Crystal  Symmetry  Case  Functional  Remark  ⁹¹Zr anisotropic hyperfine coupling constant b (A∥ = a + 2b) [MHz]
monoclinic ZrO2  P21/c  Cl on O's site, charge 0, spin 1/2, on the O site with 3 Zr at a mean 2.09 Å, about C1 symmetry, nucleus: Zr with 7 O at 2.06 to 2.30 Å, 3.3 Å from the atom with the most spin  r2SCAN on HSE06 geometries  hardly checked against measurements for such a metal; the orbital term is left out, and may be large; the isotropic part lacks core polarization; in a test radical the isotropic part was over 25% off the all-electron value  -0.72
monoclinic HZO  Pc, monoclinic  vacancy–vacancy defect pair (V_O–V_Hf), polar orthorhombic phase, Hf and Zr in alternate (001) planes, charge -3, spin 1/2, on the O site with 2 Hf and 1 Zr at a mean 2.11 Å, about C1 symmetry, nucleus: Zr with 6 O at 2.02 to 2.28 Å, with the most spin  PBEsol on HSE06 geometries  hardly checked against measurements for such a metal; the orbital term is left out, and may be large; the isotropic part lacks core polarization  -12.7
low quartz (silica)  -  vacancy–Zr defect pair (V_O–Zr_Si), charge +1, spin 1/2, about C1 symmetry, nucleus: Zr with 3 O at 1.89 Å, part of the defect, 3.03 Å from the atom with the most spin  HSE  this charge is never the stable one; the isotropic part lacks core polarization  -24.2